Simulation summary

ωB97M-V/SMD//B3LYP-D4 predicts that the transition state in the aqueous cleavage of the Ge-Ge bond of GeH3-GeH3 (a cluster model of germanium) by HF with H3O⁺ (3 further explicit waters, etchant at 1 mol/L, its parts already together, direct path with no adduct; at this point: Ge-F forms, Ge-Ge breaks and 3 H transfers) has a WBI of the Ge–Ge bond to the leaving group of 0.19, an IAO net charge q(Ge) of the central atom of 0.80 e, an IAO charge on the leaving Ge of -0.24 e and a WBI of the forming Ge–F bond of 0.49.

ωB97M-V/SMD//B3LYP-D4 gives the second intermediate in the aqueous oxidation of the Ge-Ge bond of Ge(OH)2F-GeH3 (a cluster model of germanium) by peracetic acid (3 further explicit waters, etchant at 1 mol/L, multistep oxidation; at this point: adduct) a WBI of the Ge–Ge bond to the leaving group of 0.88, an IAO net charge q(Ge) of the central atom of 1.34 e and an IAO charge on the leaving Ge of 0.23 e.